DFT results

[r²SCAN molecular dynamics] Si (Fd-3m), Si primary knock-on atom (PKA), struck atom bonded to 4 Si, 144 atoms per cell, 0 K, momentum transfer along [1 -0.62 0.12], 43° off the direction to a bonded atom, Si lying 3.7 Å downrange at a lateral offset of 1.0 Å: maximum excursion d_max of the primary knock-on atom (PKA) following a recoil of 17.2 eV = 4.88 Å
[rev-vdW-DF2] Cl atom transfer from adsorbed Al(C2H5)Cl2 to the Al-terminated Al3Ti(110) surface, leaving Al(C2H5)Cl* (remark: this method missed its lab check): reaction barrier measured from the adsorbed reactant = 0.21 eV, transition-state energy referenced to the vapor-phase reactant = -1.62 eV
[r²SCAN+rVV10//rev-vdW-DF2] dissociation of adsorbed MoOBr4 into adsorbed MoOBr3 and Br on Mo/Si-terminated tetragonal MoSi2(110) (remark: the same calculation in rev-vdW-DF2 missed its lab check; the barrier may be too low, as DFT didn't follow the whole path): reaction barrier measured from the adsorbed reactant = 0.40 eV, transition-state energy referenced to the vapor-phase reactant = -5.39 eV
[r²SCAN+rVV10] Sc-substituted polar orthorhombic ZrO2 with Sc on 6.25% of cation sites, having compensating vacancies on 1.56% and uncompensated vacancies on 3.12% of its O sites, fully relaxed, one Zr30Sc2O61 special quasirandom structure (SQS), single-domain, x_1 along the long axis and x_3 along P, with P referenced to fluorite: clamped-ion piezoelectric stress constant e33 = 0.61 C/m², internal-strain term of e33 = -2.51 C/m², unrelaxed-ion elastic constant C33 = 407 GPa
[r2SCAN] amorphous In-Ga-O with In:Ga = 1:5, Ga atom (bonded to 4 O; 2.98 Å from the defect) at interstitial H (charge -1; as a hydroxyl; nearest metals Ga at 2.3 Å, Ga at 2.4 Å, In at 2.6 Å, Ga at 2.8 Å and Ga at 3.0 Å) (remark: such values missed their lab check; a learned potential made the glass; metals trap two of the electrons, and in HSE06 such forms are almost never as stable as charge +1): nuclear quadrupole coupling constant C_Q of ⁷¹Ga = 11.6 MHz, η (EFG) = 0.16
[transition-state theory on r²SCAN+rVV10] clean (0001) surface of cobalt, reaction Hf(NMe2)4 → Hf(NMe2)3* + NMe2* (Hf(NMe2)4 = tetrakis(dimethylamido)hafnium) at a full inhibitor layer of bis(dimethylamino)dimethylsilane (bound by SiMe2(NMe2)2 → SiC6H17N2* + ½ H2; 0.7 per nm²), lateral cell area 1.47 nm², under 10 Pa of gas (remark: not checked against measurements; an unconfirmed saddle; the inhibitors move aside, over an unknown barrier; the product can fall back, so it assumes a further step that takes 1 s; with estimated vibrations): log10(r_net / s⁻¹) per site at 150 °C, competing reactions neglected = 4.1, log10(r_net / s⁻¹) per site at 250 °C, competing reactions neglected = 3.1, log10(r_net / s⁻¹) per site at 350 °C, competing reactions neglected = -0.2
[ωB97M-V//ωB97X-D3(BJ)] loss of H⁺ from gas-phase AsH2(SiH3)⁺ leaving neutral AsH(SiH3) (remark: not checked against measurements): 0 K dissociation energy = 7.66 eV
[transition-state theory on optB88-vdW//r²SCAN+rVV10] bare Mo(110), reaction MoO2(acac)2 → C10H13MoO6* + H* (by C-H scission; MoO2(acac)2 = bis(acetylacetonato)dioxomolybdenum) at a full inhibitor layer of acetic acid (bound by AcOH → C2H3O* + O* + ½ H2; 3.9 per nm²), less one molecule per cell,, 1.54 nm² cell, gas at 10 Pa (remark: not checked against measurements; no path to this product was searched; with estimated vibrations): decadic logarithm of the reverse reaction rate constant, k in s⁻¹, at 250 °C = 5.3
[RPBE//rev-vdW-DF2] F atom transfer from adsorbed PF3 to the Si-terminated Mo3Si(110) surface, leaving PF2* (remark: not checked against measurements): reaction energy relative to isolated adsorbed species, without coadsorbate interactions = -0.20 eV
[ωB97X-D3(BJ)] the gas-phase reaction Hf(MeCp)2(CH3)2 + Si(OH)2(OSiH3)2 → Hf(OSi(OH)(OSiH3)2)(MeCp)(CH3)2 + MeCpH, second reactant: a molecular model of a geminal silanol; surface modeled: silica; MeCpH: 1-methylcyclopentadiene: Hf–O internuclear separation for the new bond in the first-listed product = 1.96 Å, Hf-O Mayer BO (bond formed, product 1) = 0.89, q_Hirshfeld(Hf) in product 1 = 0.69 e, d(H–C) of the new bond in the second product = 1.11 Å, H-C Mayer BO (bond formed, product 2) = 0.92
[PBE0-D3(BJ)//ωB97X-D3(BJ)] gas-phase ion-pair formation e⁻ + HfCpF → HfCp⁺ + F⁻ + e⁻ (remark: not checked against measurements; a ground state's spin is unsure): thermodynamic energy threshold E_thr at 0 K = 9.51 eV
[LAK with a full core hole on r²SCAN geometries] a-InGaZnO4 (low density, 5.53 g/cc), O atom (neighbours Ga at 1.89 Å (which has 4 O), In at 2.10 Å (5 O), In at 2.11 Å (6 O)), quenched sample no. 2, free of defects, convolved with a 1 eV broadening function, energies calibrated on the observed peak of ZnO (remark: such values missed their lab check; a learned potential made the glass): oxygen K-edge photoabsorption onset (defined by σ reaching 0.25 Mb) = 531.87 eV, absorption-weighted mean photon energy ⟨E⟩ at the O K edge from 528 to 548 eV = 538.30 eV, photon energy of the 1st of 4 absorption maxima at the oxygen K edge = 533.4 eV, position of the 2nd of 4 oxygen K-edge absorption peaks = 536.8 eV, O K-edge absorption peak energy (3rd of 4 peaks) = 539.5 eV, position of the 4th of 4 absorption peaks at the O K edge = 547.0 eV
[TASK on r²SCAN geometries] 4H-SiC (space group P6₃mc) in which In replaces 6.25% of the C atoms (3.0×10²¹ cm⁻³), ordered neutral h-site dopants, 4 Si neighbors, undoped-host lattice (r2SCAN), site sym. 3m, w/o SOC (remark: not checked against measurements; another form is close in energy, and other methods may prefer it): band velocity relative to the undoped band's (corrected for the array's band folding, valence band, at the level that one hole per dopant would reach) = 0.74, unfolded valence-band spectral weight retained at the filling level for one hole per dopant atom = 64 %, share of the band on In (valence band, at the level that one hole per dopant would reach) = 0.3 %, share of the band on the replaced atom before doping (valence band, at the level that one hole per dopant would reach) = 4.6 %
[ωB97M-V//ωB97X-D3(BJ)] the gas-phase dissociative electron attachment e⁻ + Hf(vinyl)Cl3 → HfCl3 + C2H3⁻ (remark: not checked against measurements): thermodynamic energy threshold E_thr at 0 K = 3.05 eV
[LDA] wurtzite AlN with Lu on 8.33% of the cation sites, stress-free, one quasi-random Al44Lu4N48 cell: static dielectric constant in the c-plane, strain-clamped = 8.50, ε_∥(0) for E ∥ c at fixed strain = 10.33
[transition-state theory on rev-vdW-DF2 on r²SCAN+rVV10 geometries] single HCl molecule on a free-standing nanoporous h-BN monolayer (one N and its three nearest neighbours removed, 6 pore-edge atoms substituted by O) (remark: not checked against measurements; rough, by a factor of ten or more; no tunnelling): common logarithm of the passage rate in s⁻¹ through one opening from gas at 1 bar and 25 °C = -23.4, common logarithm of the passage rate in s⁻¹ through one opening from gas at 1 bar and 400 °C = -7.6
[ωB97M-V/C-PCM//B3LYP-D4] transformation of HF plus Ge(SiH3)4 into GeF(SiH3)3 plus SiH4 under aqueous conditions, 1 molar in pure water, molecules treated as undissociated, explicit solvent omitted (remark: checked against only a few measurements): free-energy change ΔG from reactants to products at 25 °C = -15.0 kJ/mol
[LAK on r²SCAN geometries] amorphous Ga-Zn-O with Ga:Zn = 1:1, O atom (bonded to 2 Ga and 1 Zn; 3.57 Å from the defect) at an O vacancy (charge 0; the missing O was bonded to 1 Ga and 3 Zn; nearest metals Ga at 1.6 Å, Zn at 1.8 Å, Zn at 2.5 Å, Zn at 2.7 Å and Ga at 3.6 Å) (remark: such values missed their lab check; a learned potential made the glass): ¹⁷O quadrupole coupling constant (C_Q) = 4.72 MHz
[r²SCAN-D4//ωB97X-D3(BJ)] pre-reaction complex for the gas-phase reaction MoOF4 + Si(OOH)(OSiH3)3 → MoO(OOSi(OSiH3)3)F3 + HF, singlet; second reactant: a molecular model of a hydroperoxide; surface modeled: silica (remark: not checked against measurements): relative enthalpy ΔH at 298 K (isolated reactants taken as zero) = -74.3 kJ/mol
[ωB97X-D3(BJ)] gaseous AlMe(NH2)2⁺, doublet, cation of: diamido(methyl)aluminium: lowest spin population on any coordinated NH2 group from Hirshfeld analysis = 0.12, max. Hirshfeld spin on one NH2 ligand = 0.87
[r²SCAN+rVV10] monoclinic (P21/c) HfO2 with Y on 12.5% of the cation sites and compensating vacancies on 3.12% of the O sites, clamped to the polar phase's (111) plane at +2% biaxial strain, in its own lowest orientation, one quasi-random Hf28Y4O62 cell: effective coordination number of Y = 6.7, mean Y bond length = 2.276 Å, effective coordination number of Hf = 6.5, mean Hf bond length = 2.117 Å, effective coordination number of O = 3.3, mean O bond length = 2.128 Å
[LC-ωPBE-D3(BJ)/SMD//B3LYP-D4] aqueous GeH2(SiH3)-OH + H3PO4 reaction (Ge–O cleavage, SiGe cluster model), 3 additional explicit H₂O, etchant at 1 mol L⁻¹, associative reaction path (remark: this method missed its lab check): G_rel of the reactant complex (RC) at 25 °C, with the infinitely separated reactants set to zero = 16.3 kJ/mol, relative Gibbs energy of TS1 (Ge-O bond forming and H transfer, 25 °C, separated reactants taken as zero) = 45.0 kJ/mol, Gibbs free energy of the intermediate (adduct) relative to the separated reactants at 25 °C = 12.6 kJ/mol, ΔG of the product complex vs. separated reactants (25 °C) = -3.6 kJ/mol
[r²SCAN with HSE06 band edges] rutile (TiO2), Na_i, atoms exchanged with reservoirs of the pure elements (remark: a lower state may be missing; not checked against measurements): defect formation enthalpy with the Fermi energy at midgap = -0.26 eV, ground-state defect charge for E_F − E_V = E_g/2 = 1 e
[r²SCAN-D4//ωB97X-D3(BJ)] the gas-phase oxidative addition Rh(acac) + SiH2Cl2 → RhH(SiHCl2)(acac), acac: acetylacetonate (remark: the same calculation in ωB97M-V missed its lab check on transition metals' reaction enthalpies; a ground state's spin is unsure; the bond is only partly broken in the product): Δ_rH(298 K) = -256.3 kJ/mol
[ωB97X-D3(BJ)] gaseous GaF3(NHMe2)⁺, doublet, in loosely held pieces, cation of: (dimethylamine)trifluorogallium: net Hirshfeld charge on the Ga atom = 0.88 e, least positive fluorine partial atomic charge (Hirshfeld) = -0.26 e, highest q_Hirshfeld among the F atoms = -0.25 e, Hirshfeld spin on Ga = 0.00, per-atom F Hirshfeld spin population = 0.00
[r²SCAN-D4/SMD//B3LYP-D4 with no outer waters] aqueous conversion of [La(OH)2(H2O)5]⁺ (distorted pentagonal bipyramidal, singlet) to [La(OH)2(H2O)4]⁺ (octahedral, singlet), water gained or lost referenced to the liquid (remark: not checked against measurements): standard Gibbs free energy change at 25 °C = -0.9 kJ/mol
[HSE06 on r²SCAN+rVV10 geometries] lanthanum substituted for hafnium at the head-to-tail 90° domain wall on the (011) plane of HfO2 (space group Pca2_1), defect on the (0.5, 0.5, 0) site of the non-polar parent cell, charge state -1, twinned by (a,c,b) so that b and c interchange, 74 Å² of domain-wall area per defect (remark: not checked against measurements; the two domains differ here, though by symmetry they shouldn't; the periodic cell distorts the wall's potential step; the wall slides freely from some places; uncorrected for its images' field, which can attract the wall): defect–wall interaction energy, with attraction counted as positive = 0.375 eV
[r²SCAN+rVV10] α-PbO2-type TiO2 with 2 Sn substituted for Ti per 8 formula units, one quasi-random cell, stress-free, space group Pc (remark: not checked against measurements; the α-PbO2-type cell's phonons weren't tested): shortest lattice parameter = 4.594 Å, second-largest lattice parameter = 4.958 Å, largest of the lattice constants a, b and c = 5.582 Å, V/f.u. = 31.78 Å^3, maximum atomic displacement from ideal positions = 0.11 Å
[CCSD(T) with measured sublimation enthalpies] the reaction Rh(C2H4)2Cp(g) + 15/2 H2(g) → Rh(s) + 2 C2H4(g) + 5 CH4(g): ΔH(298 K) of reaction = -5.13 eV
[scalar-relativistic r²SCAN] single gas-phase pair of neutral Rh and Cs atoms, CM-frame energies, classical scattering off the repulsive wall of the lowest electronic state found (remark: not checked against measurements): cross section for momentum transfer at an energy of 100 eV = 5.25 Å², cross section for momentum transfer at an energy of 300 eV = 3.51 Å², cross section for momentum transfer at an energy of 1000 eV = 2.01 Å², cross section for momentum transfer at an energy of 3000 eV = 1.09 Å²
[r²SCAN+rVV10] initially adsorbate-free monoclinic HfO2(-111) after uptake of 0.8 HCl per nm², 1.31 nm² slab cell (remark: from a provisional projection): initial mean ICOHP of intact O–Hf backbonds, surface O later bonded to 1 added H = -7.00 eV, mean ICOHP of the intact O–Hf back bonds after modification, for surface O bonded to 1 added H = -4.33 eV
[PBEsol] Al at the Σ17 (410)[001] symmetric tilt grain boundary in fcc Cu, GB solute coverage = 1.26 atoms nm⁻² (remark: the same calculation in r2SCAN missed its lab check): minimum segregation energy over all sites, relative to the most stable bulk Cu site (negative if bound) = -0.23 eV